DFT results

triclinic As2SO (P-1) by optB88-vdW (remark: doubtful: it includes the strain energy of another functional's geometry) → energy of mixing from AsS and AsO in the C2/m structure 31.49 meV/atom